Simulation summary

| Compound | Method | Remark | Minimum Al-Al bond length between adsorbate and surface [angstrom] | d(Al_ads–Ta_surf), shortest [angstrom] | d(C_ads–Al_surf), shortest [angstrom] | d(O_ads–Al_surf), shortest [angstrom] | Length of the Al–C bond in the adsorbed state [angstrom] | Longest carbon-carbon bond length in the adsorbate [angstrom] |
|---|---|---|---|---|---|---|---|---|
| Al(CH3CH(CH2)CH3)2(CH3O) adsorbed on Al-terminated Al3Ta(110) | rev-vdW-DF2 | a bond is so stretched that an adsorbate may be little more than its pieces; some starts fell apart, so it may be short-lived | 2.73 | 2.76 | 2.11 | 1.88 | 1.99 | 1.54 |